| Compound | Case | Functional | Remark | s-orbital spin population in the atom's PAW sphere [electrons] |
|---|---|---|---|---|
| amorphous InGaZnO4 | H atom (neighbours Ga at 1.59 Å (which has 3 O), Zn at 1.84 Å (4 O); nearest O at 2.50 and 2.75 Å) at an O vacancy holding one H (charge 0; as H on metal; the missing O was bonded to 1 In, 1 Ga and 1 Zn; nearest metals Ga at 1.8 Å, Zn at 2.1 Å, In at 2.5 Å, Zn at 2.7 Å and Zn at 3.2 Å) | HSE06 on r²SCAN geometries | a learned potential made the glass; it may ionize in a larger cell; this form is never the stable one in HSE06 | 0.003 |